Computed values

With DD-RSH-CAM with spin-orbit coupling, we obtain for wurtzite ZnSe in P63mc a calculated excess of the least direct gap over the band gap by DD-RSH-CAM of 0.00 eV and an inverse range of the screening of 1.22 Å⁻¹.